Calculated properties

compound & space group & system & functional & remark & result \\
\hline
one W atom on free-standing monolayer 1T-HfSe2 with two Se vacancies, one in each face and as close as they can be & - & - & HSE06+rVV10 on r2SCAN+rVV10 geometries & the same calculation in r2SCAN+rVV10 missed its lab check; includes a lasting relaxation of the sheet; the empty opening is metastable & binding energy (at its deepest site, against the free atom, positive if bound) 5.25 eV; energy relative to an adatom on the pristine sheet (at its deepest site) -1.20 eV \\
O-precovered Ru(0001) (0.25 ML, hcp sites, 2×2) & - & C atom (in C5O5W; bonded to O and W, and to 3 Ru of the surface; one of 2 alike) of reacted W(CO)6 (split into C5O5W (on Ru) and CO (on Ru)), at a coverage of 0.99/nm² & RPBE ΔSCF on r2SCAN+rVV10 geometries & its lab check passed, but had no case like this; other products may be lower & core-level C 1s binding energy (from the Fermi level, calibrated to one measured line) 285.35 eV \\
splitting of surface-bound NiF into adsorbed nickel and fluorine atoms on Si-terminated NiSi₂(111) & - & - & rev-vdW-DF2 & this method puts whole depositions too far uphill & reaction energy (each species adsorbed separately) -1.60 eV \\
the reaction HfCl* → Hf* + Cl* on Si-terminated HfSi(210) (axes b < c < a) & - & - & rev-vdW-DF2 & this method missed its lab check & activation barrier from the adsorbed reactant 1.15 eV \\
polar o-phase (Pca21) Hf₀.₅Zr₀.₅O₂ (100) film with 6 layers of metal ions and vacuum on both sides & - & c as the polar axis, Hf and Zr alternating plane by plane, 1 O removed from each face of the 26 Å² slab cell with 2 F added for each one & HSE06 on r2SCAN+rVV10 geometries & not checked against measurements; the k-mesh can miss a band edge & ionisation energy (polarization's positive face) 8.89 eV; ionisation energy (polarization's negative face) 9.09 eV; electron affinity (polarization's positive face) 3.22 eV; electron affinity (polarization's negative face) 3.42 eV; theoretical band gap (counting any surface states) 5.67 eV \\
the gas-phase protolysis AlH(CH3)2 + HCOOH → AlH(HCOO)(CH3) + CH4 & - & - & ωB97X-D3(BJ) & - & reaction entropy at 298 K and 1 bar -48.1 J/(mol K); zero-point contribution to the reaction enthalpy 3.2 kJ/mol \\
hydroxylated (0001) surface of α-Al₂O₃ with a bridging OH density of 15.3 nm⁻² & - & reaction O-H* + O-SiHCl2* → (O)2SiHCl* + HCl (later ligand exchange; following O-H* + SiHCl3 → O-SiHCl2* + HCl; the grafted Si is bonded to one O of the surface), 1.37 nm² supercell & r2SCAN+rVV10 & this method missed its lab check on barriers & activation barrier 0.48 eV; reverse barrier (from the adsorbed products) 0.18 eV; overall barrier (largest rise from any state to a later one, desorption included) 0.64 eV \\
α-Ga2O3 & R-3c & interstitial C & r2SCAN & - & Bader charge of the C atom (defect charge +4) 2.32 e; Bader charge of the C atom (defect charge +2) 1.01 e; Bader charge of the C atom (defect charge -1) -0.36 e; Bader charge of the C atom (defect charge -2) -0.73 e \\